At the DFT (LDA) level, BaPtInGe2 (space group I4mm) shows an average DOS within approximately ±0.4 eV of the Fermi level of 0.341 states/eV per atom. According to DFT-r2SCAN, ZrPtNiCd (space group F-43m) has an average DOS within approximately ±0.4 eV of the Fermi level of 0.614 states/eV per atom. At the DFT-PBEsol level, ZrTaSiGe3 (space group Pmm2) (periodic 2/2 multilayer) shows an average DOS within approximately ±0.4 eV of the Fermi level of 0.529 states/eV per atom. At the WC level, Ca4CdSn2 (space group R-3m) shows an average DOS within approximately ±0.4 eV of the Fermi level of 0.256 states/eV per atom. At the DFT-PBEsol level, Ag3Au3Sn2 (space group Pmm2) (periodic 1/1 multilayer) shows an average DOS within approximately ±0.4 eV of the Fermi level of 0.292 states/eV per atom. According to DFT-PBEsol, Au3InBi2 (space group I4/mmm) has an average DOS within approximately ±0.4 eV of the Fermi level of 0.487 states/eV per atom. At the DFT-PBEsol level, TiNbIr2SiGe (space group P-6m2) (2 + 2 superlattice) (remark: doubtful: the cell's symmetry or starting geometry may have kept it from a lower structure) shows an average DOS within approximately ±0.4 eV of the Fermi level of 0.521 states/eV per atom. At the MS-PBEl level, CaPt2Sb2 (space group P4/nmm) shows an average DOS within approximately ±0.4 eV of the Fermi level of 0.456 states/eV per atom. At the mBEEF level, NdPt2SiGe (space group I4mm) (periodic 1/1 multilayer) (remark: doubtful: the cell isn't fully relaxed) shows an average DOS within approximately ±0.4 eV of the Fermi level of 1.289 states/eV per atom, a spin polarization P close to the Fermi level of 53.34 % and a maximum site-projected spin moment of 3.083 Bohr magnetons. According to DFT-r2SCAN, La2Ir3NiAs4 (space group P-4m2) has an average DOS within approximately ±0.4 eV of the Fermi level of 0.587 states/eV per atom. At the DFT-PBEsol level, TiCo2CuGa2 (space group Amm2) shows an average DOS within approximately ±0.4 eV of the Fermi level of 0.598 states/eV per atom. At the DFT-r2SCAN level, Nb5RuSiGe (space group Pmm2) (periodic 1/1 multilayer) shows an average DOS within approximately ±0.4 eV of the Fermi level of 0.493 states/eV per atom.